Ba2CdH6 in I4/mmm, no. 139, Zn_Cd, 1-in-5 replacement
functional: HSE06
theoretical max. energy gap near E_F: 2.432 eV
theoretical energy gap between occupied and unoccupied states: 2.432 eV

Rb4MnBr6 in R-3c
functional: r2SCAN0
theoretical max. energy gap near E_F: 5.561 eV
theoretical energy gap between occupied and unoccupied states: 5.561 eV
largest local magnetic moment (spin contribution): 4.723 μB

SrMg2CrN4 in Pmn2_1, no. 31, S_N (site 1 of 3), 1-in-16 replacement
functional: DSH
theoretical max. energy gap near E_F: 3.203 eV
theoretical energy gap between occupied and unoccupied states: 3.203 eV
total spin magnetic moment of the cell: 1 μB
largest local magnetic moment (spin contribution): 1.101 μB

B3N2P in C222, no. 21, V_N^{0} (site 1 of 3), cell size N_atoms = 72
functional: HSE06
theoretical max. energy gap near E_F: 0.924 eV
theoretical energy gap between occupied and unoccupied states: 0.924 eV
total spin magnetic moment of the cell: 1 μB
largest local magnetic moment (spin contribution): 0.072 μB

4H-ZnS in P63mc, V substituting for Zn (site 2 of 2), 1 in 16
functional: PBEsol
theoretical max. energy gap near E_F: 1.194 eV
theoretical energy gap between occupied and unoccupied states: 0.045 eV
experimental value: undoped ZnS (4H, P63mc): band gap 3.85 eV

Zn4SnGeO8 in I-4m2, Bi substituting for Zn, 1 in 8
functional: HSE06
theoretical max. energy gap near E_F: 1.833 eV
theoretical energy gap between occupied and unoccupied states: 0.000 eV

CsVP2S7 in C2, neutral S vacancy (site 4 of 4), 33-atom cell
functional: GW (G0W0@r2SCAN)
theoretical max. energy gap near E_F: 1.742 eV
theoretical energy gap between occupied and unoccupied states: 1.742 eV

SrGeP2 in I-42d, Ba substituting for Sr, 1 in 8
functional: HSE06
theoretical max. energy gap near E_F: 1.342 eV
theoretical energy gap between occupied and unoccupied states: 1.342 eV

SrTa2O6 in Pnma, K substituting for Sr, 1 in 4
functional: evGW0@r2SCAN
theoretical max. energy gap near E_F: 3.212 eV
theoretical energy gap between occupied and unoccupied states: 1.466 eV
experimental value: undoped SrTa2O6 (orthorhombic, Pnma): band gap 4.4 eV

orthorhombic LaGaO3 in Pnma, Al substituting for Ga, 25% Al
functional: HSE06
theoretical max. energy gap near E_F: 5.788 eV
theoretical energy gap between occupied and unoccupied states: 5.788 eV
experimental value: undoped LaGaO3 (orthorhombic perovskite, Pnma): band gap 4.4 eV

Sn4GeS4Se6 in P3m1, Si substituting for Sn (site 2 of 4), 1 in 12
functional: r2SCAN+D3(BJ)
theoretical max. energy gap near E_F: 0.371 eV
theoretical energy gap between occupied and unoccupied states: 0.371 eV

ordered Sr0.75Ca0.25HfO3 in Pm, no. 6, Lu_Hf (site 2 of 2), 1-in-8 replacement
functional: r2SCANh
theoretical max. energy gap near E_F: 5.297 eV
theoretical energy gap between occupied and unoccupied states: 0.000 eV
total spin magnetic moment of the cell: 1 μB
largest local magnetic moment (spin contribution): 0.177 μB

Y2ZnGeN4 in Pm, no. 6
functional: HSE06
theoretical max. energy gap near E_F: 1.796 eV
theoretical energy gap between occupied and unoccupied states: 1.796 eV

Bi2Si3O9 in P6_3/m, no. 176, Y_Bi, 1-in-4 replacement
functional: RS-DDH
theoretical max. energy gap near E_F: 6.384 eV
theoretical energy gap between occupied and unoccupied states: 6.384 eV

NbVO5 in Pnma, no. 62, In_V, 1-in-4 replacement
functional: HSE06
theoretical max. energy gap near E_F: 1.282 eV
theoretical energy gap between occupied and unoccupied states: 1.275 eV
largest local magnetic moment (spin contribution): 0.759 μB

BaTeI in C2/m, no. 12, V_Ba^{0}, cell size N_atoms = 30
functional: HSE06
theoretical max. energy gap near E_F: 1.931 eV
theoretical energy gap between occupied and unoccupied states: 1.931 eV